Calculations on a Cl atom (in a molecule with no bond to the surface; bonded to Hf) of intact adsorbed HfCp2Cl2 on OH-terminated amorphous SiO₂ (4.1 OH nm⁻²) (θ = 0.69 nm⁻²) with PBEsol ΔSCF on r2SCAN+rVV10 geometries (remark: not checked against measurements; one small patch, and a learned potential made the glass; the surface is metastable, as it has a lower form) yield a core-level Cl 2p3/2 binding-energy shift (relative to Cl bonded to Hf in gaseous HfCp2Cl2) of -0.18 eV.